DFT results

Q: What does MACE-MPA-0+D3(BJ) (machine-learned potential) give for orthorhombic CaCl2(0 1 0) surface in Pnnm (9.6 Å film)?
A: The surface energy σ is 0.4 J/m2.

Q: What does PBEsol give for the (11-20) face of Au-Ag compound AuAg3 in R-3m (4.3 Å film)?
A: The average distance from each atom to its closest neighbor is 2.795 angstrom, the z_max − z_min of the slab's atomic positions is 2.782 angstrom and the shortest interatomic contact is 2.767 angstrom.

Q: What does PBE give for ordered Sc0.5In0.25Al0.25N in Pmmm?
A: The reciprocal of the direction-averaged inverse hole effective mass is 0.332 m_e, the VRH shear modulus G is 134.4 GPa, the VRH-averaged elastic modulus E is 327.4 GPa and the maximum zone-centre vibrational frequency of the computational cell is 637.3 cm-1.

Task: estimate the r2SCAN result for a neutral missing titanium atom (VTi) (site 3 of 4) in Ti8N5 (titanium nitride) in P-4m2 (26-atom cell, Ti-rich).
Answer: defect formation enthalpy ΔHf 4.2 eV

Task: estimate the PBE result for neutral antisite silicon on the tungsten sublattice (Si_W) in VWGe2Si2 in Amm2 (36-atom cell).
Answer: density of states N(E) averaged over approximately EF ± 0.4 eV 0.353 states/eV per atom

Task: estimate the PBEsol result for AgInSTe in R3m.
Answer: a 3.961 angstrom, unit-cell edge length c 19.93 angstrom, calculated density 7.036 g cm⁻³, average distance from each atom to its closest neighbor 2.758 angstrom and shortest interatomic contact 2.706 angstrom

Q: What does PET-OMat-S (machine-learned potential) give for Mn3Fe4 in R-3m?
A: The atomic volume is 11 A^3/atom.

Task: estimate the PBEsol result for an antimony atom occupying a selenium lattice site (SbSe) (site 2 of 3) in ordered CuS0.5Se0.5 in P3m1 (16.7% Sb).
Answer: a 3.798 angstrom, unit-cell edge length c 17.04 angstrom, average of the 4 shortest interatomic distances from the doping site 2.527 angstrom and volume change per atom 1.465 %

Q: What does PBE give for ordered Zr0.5Ti0.5N(10-10) surface in R-3m (5.4 Å film)?
A: The surface energy σ is 2.5 J/m2.

Q: What does HSE06@PBE give for a 2D slab of HAlS2?
A: The theoretical E_gap is 2.9 eV.

Q: What does MACE-MPA-0+D3(BJ) (machine-learned potential) give for ordered Si0.25Ge0.75O2 in P3m1?
A: The atomic volume is 20 A^3/atom.

Task: estimate the PBEsol result for the (0 1 0) face of Ir-Pt compound Ir3Pt in Pmmn (7.7 Å film).
Answer: density of states N(E) averaged over approximately EF ± 0.2 eV 1.356 states/eV per atom

Q: What does AM05 give for neutral antisite niobium on the tantalum sublattice (NbTa) in ordered Ta0.5Nb0.5C in Pmma (32-atom cell, from the pure elements) (remark: doubtful: it includes the strain energy of another functional's geometry)?
A: The defect formation enthalpy ΔHf is 0.1 eV.

Q: What does r2SCAN give for δ-H4NBr(1 1 0) surface (5.6 Å film)?
A: The EA is 1.5 eV.

Task: estimate the PET-OMAD-S (machine-learned potential) result for ordered Mg0.25Zn0.75GeTe3 in Pm.
Answer: atomic volume 28 A^3/atom

Task: estimate the r2SCAN+rVV10 result for a nickel atom occupying a boron lattice site (NiB) in LiBSiO4 in I-4 (1 in 5).
Answer: theoretical max. energy gap near EF 3.989 eV and theoretical HOMO-LUMO gap 1.740 eV